Crystal & System & Functional & Remark & ¹¹⁵In nuclear quadrupole coupling constant (C_Q) [MHz] \\
\hline
amorphous In-Zn oxide (In:Zn = 2:1) & In atom (bonded to 6 O at 2.01 to 2.58 Å), defect-free, quenched sample 8 & r2SCAN with semicore states & such values missed their lab check, which had only other elements; a learned potential made the glass; the sign means little, as η is near 1 & -363 \\